{"formula": "gaseous Ir(CO)(PH3)", "case": "name: carbonyl(phosphine)iridium", "xc": "ωB97M-V//ωB97X-D3(BJ)", "change in cation energy upon geometry optimization from the neutral structure [eV]": -0.37, "E(anion//anion) − E(anion//neutral) [eV]": -0.37}
{"formula": "amorphous In-Zn oxide (In:Zn = 5:1)", "case": "O atom (bonded to 4 In at 2.11 to 2.29 Å), defect-free, quenched sample 2", "xc": "HSE06 on r2SCAN geometries", "remark": "such values missed their lab check; a learned potential made the glass", "C_Q(¹⁷O) [MHz]": 3.23}
{"formula": "gaseous CuI", "xc": "ωB97M-V//PBE0-D3(BJ)", "ground-state spin multiplicity, M = 2S + 1": 1}
{"formula": "perovskite SrTiO3", "case": "(111) film at -2% biaxial strain, space group P-1, pseudocubic axes a ≤ b ≤ c, single domain at 0 K and fixed strain", "xc": "r2SCAN+rVV10 with PBEsol's Born charges and ε∞", "remark": "this method missed its lab check; functionals disagree over twofold along one direction; omits the quantum motion that keeps real SrTiO3 non-polar", "mean static dielectric constant ε_0": 292, "total (electronic + ionic) out-of-plane dielectric constant": 454, "zero-frequency relative permittivity along a": 304, "static relative permittivity along the b axis": 297, "c-axis static κ": 276}
{"formula": "H₂ adsorbed on H-terminated Ge(100)-(2×1) with one H per dimer atom", "case": "adsorbed without dissociation, 0.78/nm²", "xc": "r2SCAN+rVV10", "closest nonbonded contact between adsorbate H and surface Ge [Å]": 3.42, "largest adsorption-induced change in H-H bond length [Å]": 0.003}
{"formula": "clean Si(100)-p(2×2) with buckled dimers", "case": "band of the rock of CH3 bonded to C (mixed with the C-C stretch of CH3 bonded to C; N-C stretch of CH3 bonded to N; the 3rd highest in wavenumber of 4 such; 2 modes per cell) at the reacting site after the step Hf(NEtMe)4 → Hf(NEtMe)3* + NEtMe*, A_cell = 1.2 nm²", "xc": "rev-vdW-DF2", "remark": "the product may have lower forms", "harmonic vibrational frequency (intensity-weighted average) [cm^-1]": 990}
{"formula": "dissociative electron capture by gaseous Zn(OH)₂ to form the Zn(OH)⁻ anion and neutral OH", "xc": "r2SCAN-D4//ωB97X-D3(BJ)", "remark": "not checked against measurements", "thermochemical onset at 0 K [eV]": 2.62}
{"formula": "amorphous indium gallium zinc oxide with an atomic ratio of In:Ga:Zn = 2:1:1", "case": "O atom (bonded to 1 In, 1 Ga and 1 Zn; 2.89 Å from the defect) at an O vacancy holding one H (charge -1; as H on metal; the missing O was bonded to 4 In; nearest metals In at 1.9 Å, In at 2.4 Å, In at 2.7 Å, In at 2.9 Å and In at 3.5 Å)", "xc": "DFT (r2SCAN)", "remark": "such values missed their lab check; a learned potential made the glass; it may ionize in a larger cell; metals trap two of the electrons, and in HSE06 such forms are almost never as stable as charge +1", "C_Q(¹⁷O) [MHz]": 2.45, "EFG asymmetry parameter η": 0.45}